First-principles data

r2SCAN+rVV10 predicts that Ta-site Cd (Cd_{Ta}) (site 2 of 2) in 6R-TaS2 (1-in-8 replacement) has an energy of substitution of 3.96 eV.

r2SCAN+D3(BJ)+SOC gives P-site Te (Te_{P}) in orthorhombic Ga3N2P in Imm2 (1-in-5 replacement) (remark: doubtful: it includes the strain energy of another functional's geometry) an energy of substitution of 2.58 eV.

r2SCAN gives neutral Sb on the Al site (Sb_{Al}) (next to 2 As and 2 Sb) in tetragonal Al3AsSb2 in I-4m2 (54-atom cell, chemical potentials of the pure elements) a defect formation enthalpy ΔHf of 2.11 eV.

r2SCAN+D3(BJ)-ATM predicts that Zr3TaS8 in R-3m has a density of electronic states g(E) within roughly 0.4 eV on either side of the Fermi level of 0.309 states/eV per atom.

HSE06 gives a neutral Si-site vacancy (V_{Si}) (site 5 of 5) in monoclinic Ge6Si5C3 in Cm (28-atom cell, chemical potentials of the pure elements) (remark: doubtful: it includes the strain energy of another functional's geometry) a defect formation enthalpy ΔHf of 2.13 eV.

r2SCAN+D3(BJ) gives trigonal TiPt3Te8 in P-3m1 a lattice parameter a of 3.996 Å and a lattice parameter c of 22.30 Å.

r2SCAN+D3(BJ)-ATM gives Ga substituting for Cd in Mg3CdO4 in Pmn21 (1 in 4) (remark: doubtful: it includes the strain energy of another functional's geometry) an energy of substitution of -0.39 eV.

HSE06 gives the (110) surface of VNi2Zn in P4/mmm (9.0 Å film) a density of electronic states g(E) within roughly 0.2 eV on either side of the Fermi level of 0.472 states/eV per atom.

r2SCAN+rVV10 gives a neutral Ir-on-Ge antisite in Ca2Ir2GeSi in P4mm (24-atom cell) a density of electronic states g(E) within roughly 0.4 eV on either side of the Fermi level of 0.432 states/eV per atom.

PBEsol gives TiCu3S4 in P-43m a density of electronic states g(E) within roughly 0.4 eV on either side of the Fermi level of 0.695 states/eV per atom.

HSE06 predicts that the monoclinic InAl3P2As2(010) surface in Cm (d_slab = 6.0 Å) has a calculated energy band gap of 1.11 eV.

r2SCAN+rVV10 predicts that Br substituting for O (site 1 of 3) in SiO2 in C2/c (4.17% Br) has a cell spin magnetic moment of 1 Bohr magnetons and a largest local magnetic moment (spin contribution) of 0.136 Bohr magnetons.